First-principles data

formula & symmetry & case & method & remark & result \\
\hline
interstitial H defect in the near-interface region of an amorphous Al₂O₃/bixbyite In₂O₃(001) stack & - & 2.1 Å into bixbyite In₂O₃ from interface 1, bonded to 1 O in charge state +1 and to 1 In in charge state -1 & hybrid DFT (HSE06) & one site in one model; one charge is only metastable; its depth differs with its charge; this method missed its lab check; includes rebonding & mass-weighted displacement ΔQ between charge states +1 and 0 5.4 amu^½ Å \\
interstitial O near the interface of amorphous Al2O3 on amorphous SiO2 & - & 2.6 Å into the amorphous Al2O3 from interface 1, bonded to 1 Al + 1 Si at charge +1, bonded to 1 Al + 1 Si at charge -2 & hybrid DFT (HSE06) & one site in one model; the glass itself may hold the carrier; includes a wider rearrangement of the stack; the defect moves or rebonds away from this site; not converged with the cell's size; its depth differs with its charge; this method missed its lab check; includes rebonding & mass-weighted displacement ΔQ between charge states +1 and -1 27.2 amu^½ Å \\
O-site N near the a-HfO₂/a-InGaZn₄O₇ interface & - & distance to interface 2 = 6.5 Å, in a-InGaZn₄O₇, nearest neighbors 1 × Ga, 1 × In, 2 × Zn & hybrid DFT (HSE06) & one site in one model; a metastable level; the glass itself may hold the carrier; includes a wider rearrangement of the stack; not converged with the cell's size; this method missed its lab check; includes rebonding & mass-weighted displacement ΔQ between charge states +1 and 0 33.6 amu^½ Å \\
4H-carborundum & - & phosphorus–vacancy complex (PSi–VC), hk configuration, Si(h) and C(k) sites, total magnetic moment 1 μ_B for q = 0 and 0 μ_B for q = -1 & DD-r²SCAN & - & mass-weighted displacement ΔQ between charge states 0 and -1 2.23 amu^½ Å; ΔR_max between charge states 0 and -1 0.31 Å \\
rutile titanium(IV) oxide & - & platinum substituting for titanium (PtTi), overall spin moment 2 μB when the defect charge is +2, 1 μB when it is +1 & HISS & the spin is unsure; depends on the cell's size & mass-weighted displacement ΔQ between charge states +2 and +1 2.58 amu^½ Å; ΔR_max between charge states +2 and +1 0.23 Å \\
ordered Hf₀.₅Zr₀.₅O₂ & Pc, #7 & fluorine–hydrogen complex (F_O–Hᵢ), at an O site coordinated by 1 Hf and 2 Zr (mean distance 2.11 Å), magnetic moment 1 μB in charge state +1 and 0 μB in charge state 0, metastable configuration in charge state 0 & hybrid DFT (HSE06) & one charge is never the lowest (negative U) & mass-weighted displacement ΔQ between charge states +1 and 0 4.59 amu^½ Å; ΔR_max between charge states +1 and 0 0.47 Å \\
interstitial O near the SiO₂/Si(111) interface & - & bonded to 2 Si (charge 0) or 2 Si (charge -2), 0.5 Å into Si from interface 2 & hybrid DFT (HSE06) & one site in one model; one charge is only metastable; its depth differs with its charge; this method missed its lab check; includes rebonding & mass-weighted displacement ΔQ between charge states 0 and -2 8.5 amu^½ Å \\
Si2N2O & Cmc21 & Sb on Si's site, net spin 1 μB at charge 0 and 0 μB at charge -1 & DD-r²SCAN & - & mass-weighted displacement ΔQ between charge states 0 and -1 3.16 amu^½ Å; ΔR_max between charge states 0 and -1 0.31 Å \\
interstitial O near the interface of amorphous HfO2 on amorphous InGa3Zn2O8 & - & 0.7 Å into the amorphous HfO2 from interface 1, bonded to 2 O at charge +2, bonded to 2 Hf + 2 Zn at charge -2 & hybrid DFT (HSE06) & one site in one model; not converged with the cell's size; this method missed its lab check; includes rebonding & mass-weighted displacement ΔQ between charge states +2 and +1 8.7 amu^½ Å \\
β-trisilicon tetranitride & P6₃/m, #176 & vacancy–hydrogen complex (V_N–Hᵢ), N site, CN = 3 (Si), d_avg = 1.74 Å, M = 1 μB (q = -1), 0 μB (q = -2), metastable at q = -2 & hybrid DFT (HSE06) & one charge is never the lowest (negative U) & mass-weighted displacement ΔQ between charge states -1 and -2 1.69 amu^½ Å; ΔR_max between charge states -1 and -2 0.17 Å \\
Ge (germanium) & - & indium–indium complex (InGe–InGe), overall spin moment 1 μB when the defect charge is -1, 0 μB when it is -2 & DFT (r2SCAN) & the pair isn't bound at some charges; one charge would lose its carrier to a band & mass-weighted displacement ΔQ between charge states -1 and -2 2.10 amu^½ Å; ΔR_max between charge states -1 and -2 0.06 Å \\
cubic scandium sesquioxide & Ia3̄, #206 & zirconium substituting for scandium (ZrSc), Sc sublattice position coordinated by 6 O atoms, mean separation 2.12 Å, total spin magnetization 0 μB (charge state +1), 1 μB (charge state 0) & hybrid DFT (HSE06) & one charge is never the lowest (negative U) & mass-weighted displacement ΔQ between charge states +1 and 0 2.35 amu^½ Å; ΔR_max between charge states +1 and 0 0.16 Å \\
tetragonal SrTiO3 & I4/mcm & Pd on Ti's site, net spin 1 μB at charge -1 and 2 μB at charge -2 & hybrid DFT (HSE06) & depends on the cell's size; may include a distortion of the host itself & mass-weighted displacement ΔQ between charge states -1 and -2 2.29 amu^½ Å; ΔR_max between charge states -1 and -2 0.17 Å \\
O_i point defect near the interface of a-Al₂O₃ on a-InGaZnO₄ & - & 1.5 Å into the amorphous InGaZnO4 from interface 2, bonded to 1 In + 2 O at charge +2, bonded to 1 Al + 1 Ga + 1 In + 1 Zn at charge -2 & hybrid DFT (HSE06) & one site in one model; the glass itself may hold the carrier; not converged with the cell's size; this method missed its lab check; includes rebonding & mass-weighted displacement ΔQ between charge states +2 and +1 11.1 amu^½ Å \\
missing indium atom near the interface of In₀.₅Ga₀.₅As coherently grown on InP(001) & - & 6.7 Å from the interface 1 plane, in InP, coordinated to 4 P & hybrid DFT (HSE06) & one site in one model; one charge is only metastable; the defect moves or rebonds away from this site; this method missed its lab check; includes rebonding & mass-weighted displacement ΔQ between charge states +3 and +1 25.8 amu^½ Å \\
a Si dangling bond (backed by three N) near the interface of Si3N4 on GaN(1-100) & - & 5.0 Å into the amorphous Si3N4 from interface 2 & hybrid DFT (HSE06) & one site in one model; one charge is only metastable; this method missed its lab check; includes rebonding & mass-weighted displacement ΔQ between charge states +1 and -1 10.1 amu^½ Å \\
monoclinic HfO2 & P21/c & interstitial Fe, net spin 3 μB at charge +3 and 4 μB at charge +2 & DD-r²SCAN & - & mass-weighted displacement ΔQ between charge states +3 and +2 2.13 amu^½ Å; ΔR_max between charge states +3 and +2 0.14 Å \\
zinc-blende GaP & F-43m & Ag on Ga's site, net spin 2 μB at charge 0 and 1 μB at charge -1 & hybrid DFT (HSE06) & the spin is unsure & mass-weighted displacement ΔQ between charge states 0 and -1 1.82 amu^½ Å; ΔR_max between charge states 0 and -1 0.07 Å \\
O_i point defect near the interface of a-Al₂O₃ on a-InGaZn₄O₇ & - & depth of 6.4 Å in amorphous InGaZn₄O₇ from interface 2, 3 In neighbor(s) in charge state 0, 3 In neighbor(s) in charge state -2 & hybrid DFT (HSE06) & one site in one model; the glass itself may hold the carrier; includes a wider rearrangement of the stack; the defect moves or rebonds away from this site; not converged with the cell's size; its depth differs with its charge; this method missed its lab check; includes rebonding & mass-weighted displacement ΔQ between charge states 0 and -2 21.8 amu^½ Å \\
O vacancy near the interface of amorphous HfO₂ on single-layer MoS₂ & - & distance to interface 1 = 1.1 Å, in a-HfO₂, Hf coordination number 2 & HSE06+D3(BJ) & one site in one model; one charge is only metastable; the defect moves or rebonds away from this site; includes a wider rearrangement of the stack; not converged with the cell's size; a lower structure may be missing; this method missed its lab check; includes rebonding & mass-weighted displacement ΔQ between charge states +2 and 0 18.8 amu^½ Å \\
Ga vacancy near the interface of Al₂O₃ on In₀.₅Ga₀.₅As(001) with As surface termination & - & at 5.4 Å into In₀.₅Ga₀.₅As off interface 1, the As-terminated In₀.₅Ga₀.₅As (001) upper face bordering Al₂O₃, with bonds to 4 As & hybrid DFT (HSE06) & one site in one model; one charge is only metastable; the defect moves or rebonds away from this site; this method missed its lab check; includes rebonding & mass-weighted displacement ΔQ between charge states +2 and +1 14.6 amu^½ Å \\
O_i point defect near the interface of a-Hf₀.₅Zr₀.₅O₂ on a-SiO₂ & - & within amorphous Hf₀.₅Zr₀.₅O₂, 5.8 Å off interface 2, attached to 2 O in charge state q = +2, to 1 Hf and 2 Zr in charge state q = -2 & hybrid DFT (HSE06) & one site in one model; a metastable level; its depth differs with its charge; this method missed its lab check; includes rebonding & mass-weighted displacement ΔQ between charge states 0 and -1 21.8 amu^½ Å \\
α-quartz SiO2 & P3221 & F on O's site next to Sn on Si's site, net spin 1 μB at charge 0 and 0 μB at charge -1, in a metastable form at charge -1 & DFT (r2SCAN) & it has rearranged away from the named sites & mass-weighted displacement ΔQ between charge states 0 and -1 5.83 amu^½ Å; ΔR_max between charge states 0 and -1 0.55 Å \\
InP (indium monophosphide) & - & rhenium substituting for indium (ReIn), overall spin moment 1 μB when the defect charge is +1, 0 μB when it is 0 & hybrid DFT (HSE06) & - & mass-weighted displacement ΔQ between charge states +1 and 0 1.36 amu^½ Å; ΔR_max between charge states +1 and 0 0.04 Å \\
Al-site Zn near the a-Al₂O₃/a-InGa₃Zn₂O₈ interface & - & distance to interface 2 = 1.3 Å, in a-Al₂O₃, O coordination number 4 & hybrid DFT (HSE06) & one site in one model; a charge may be bound only by the small cell; this method missed its lab check; includes rebonding & mass-weighted displacement ΔQ between charge states 0 and -1 3.6 amu^½ Å \\
rhombohedral lanthanum aluminium oxide & - & chromium substituting for aluminum (CrAl), overall spin moment 1 μB when the defect charge is +2, 2 μB when it is +1 & hybrid DFT (HSE06) & - & mass-weighted displacement ΔQ between charge states +2 and +1 1.61 amu^½ Å; ΔR_max between charge states +2 and +1 0.09 Å \\
c-diindium trioxide & - & osmium substituting for indium (OsIn), In site, CN = 6 (O), d_avg = 2.18 Å, M = 2 μB (q = +3), 3 μB (q = +2), metastable at q = +3 & DD-r²SCAN & - & mass-weighted displacement ΔQ between charge states +3 and +2 1.93 amu^½ Å; ΔR_max between charge states +3 and +2 0.12 Å \\
wurtzite beryllium monoxide & P6₃mc, #186 & boron substituting for beryllium (BBe), μ_tot(q = -2) = 1 μB, μ_tot(q = -3) = 0 μB, q = -2 in a metastable atomic configuration & DFT (r2SCAN) & one charge is never the lowest (negative U) & mass-weighted displacement ΔQ between charge states -2 and -3 4.19 amu^½ Å; ΔR_max between charge states -2 and -3 0.73 Å \\
cassiterite (tin(IV) oxide) & - & magnesium substituting for tin (MgSn), overall spin moment 1 μB when the defect charge is -1, 0 μB when it is -2 & DFT (r2SCAN) & - & mass-weighted displacement ΔQ between charge states -1 and -2 0.82 amu^½ Å; ΔR_max between charge states -1 and -2 0.02 Å \\
hexagonal lanthanum sesquioxide & P3̄m1, #164 & carbon substituting for lanthanum (CLa), overall spin moment 2 μB when the defect charge is -3, 1 μB when it is -4 & hybrid DFT (HSE06) & the same atoms are lower as another defect & mass-weighted displacement ΔQ between charge states -3 and -4 3.30 amu^½ Å; ΔR_max between charge states -3 and -4 0.16 Å \\
diamond (carbon) & - & beryllium–oxygen complex (BeC–OC), overall spin moment 1 μB when the defect charge is +1, 0 μB when it is 0 & hybrid DFT (HSE06) & - & mass-weighted displacement ΔQ between charge states +1 and 0 0.46 amu^½ Å; ΔR_max between charge states +1 and 0 0.09 Å \\
α-aluminum(III) oxide & R3̄c, #167 & iron interstitial (Feᵢ), μ_tot(q = +2) = 0 μB, μ_tot(q = +1) = 1 μB, q = +1 in a metastable atomic configuration & HISS & the spin is unsure; a lower electronic state was found & mass-weighted displacement ΔQ between charge states +2 and +1 1.34 amu^½ Å; ΔR_max between charge states +2 and +1 0.15 Å \\